Crystal; Symmetry; Case; Functional; Remark; WF [eV]
Nb5Mo4Ru; P4/mmm; (110) surface, 4.5 Å film; HSE; -; 4.46
Nb5IrRh4; P4/mmm; (110) surface, 6.0 Å film; GAM; -; 4.17
Au4 Zn1; R-3m; (10-11) facet, 10.0 Å film; r²SCAN; -; 4.80
N5 Sc4 Zr1; Immm; (0 1 0) facet, 8.9 Å film; HSE12s; doubtful; 2.08
Rh2 V1; -; film, in (100) orientation,, about 10 Å thick, with Ni for the outermost Rh; r²SCAN; -; 4.49
Ta6Mo; R-3; (10-10) surface, 10.5 Å film; HSE; -; 4.39
MnP-type zirconium monotelluride; -; (1 1 0) facet, 10.0 Å film; WC; -; 3.91
In1 Sc1 Y1 Zn1; F-43m; (1 1 0) facet, 10.0 Å film; HSE12s; -; 3.87
Y3RhIn2Al3; P-62m; (10-10) surface, 6.2 Å film; GGA-PBEsol; -; 3.43
orthorhombic cobalt diselenide; -; (0 1 0) facet, 8.6 Å film; HSE; -; 5.36
C1 Hf2 Mg1; R3m; (11-20) facet, 6.5 Å film; HISS; -; 3.23
Ba1 In5 Ir2; Immm; (0 1 0) facet, 11.8 Å film; r²SCAN; -; 3.72